First-principles data

1. amorphous oxide of In and Ga in the atomic ratio 1:2, Ga atom (bonded to 4 O; 3.15 Å from the defect) at an O vacancy (charge 0; the missing O was bonded to 1 In and 3 Ga; nearest metals In at 1.8 Å, Ga at 1.9 Å, Ga at 2.3 Å, Ga at 2.3 Å and Ga at 3.2 Å): HSE06 on r²SCAN geometries (remark: such values missed their lab check; a learned potential made the glass) ⁷¹Ga QCC (C_Q) 13.5 MHz
2. the gas-phase dissociative electron attachment e⁻ + Me2S2 → CH3SS⁻ + CH3, parent molecule: dimethyl disulfide: PBE0-D3(BJ)//ωB97X-D3(BJ) (remark: not checked against measurements) thermochemical threshold at 0 K 0.83 eV